Simulation summary

1. wurtzite aluminium nitride, Ru<sub>Al</sub>, in the q = +1 charge state: HSE (remark: from a small supercell, whose images affect the defect strongly) smallest eigenvalue of the on-site force-constant matrix of Ru 14.7 eV/Å², on-site IFC of Ru (intermediate axis) 27.4 eV/Å², on-site force constant of Ru along the stiffest direction 27.4 eV/Å²
2. 4H-carborundum [P6<sub>3</sub>mc], Ru<sub>C</sub>, 4H phase, carbon k position, uncharged: GGA-PBEsol (remark: from a small supercell, whose images affect the defect strongly) smallest eigenvalue of the on-site force-constant matrix of Ru 25.5 eV/Å², on-site IFC of Ru (intermediate axis) 25.5 eV/Å², on-site force constant of Ru along the stiffest direction 27.1 eV/Å²
3. alpha-Al2O3 [R-3c], Ru on Al's site, charge -1: GGA-PBEsol smallest eigenvalue of the on-site force-constant matrix of Ru 34.5 eV/Å², on-site IFC of Ru (intermediate axis) 35.7 eV/Å², on-site force constant of Ru along the stiffest direction 35.7 eV/Å²
4. boron nitride [F-43m], Ru<sub>B</sub>, in the q = +1 charge state: r²SCAN onsite force constant Φ<sub>ii</sub> of the ruthenium atom along any direction 37.9 eV/Å²
5. zinc blende boron monoarsenide, Ru<sub>B</sub>, in the q = +1 charge state: r²SCAN onsite force constant Φ<sub>ii</sub> of the ruthenium atom along any direction 23.9 eV/Å²
6. cubic gallium monoarsenide, Ru<sub>Ga</sub>, in the q = +1 charge state: GGA-PBEsol (remark: from a small supercell, whose images affect the defect strongly) onsite force constant Φ<sub>ii</sub> of the ruthenium atom along any direction 17.1 eV/Å²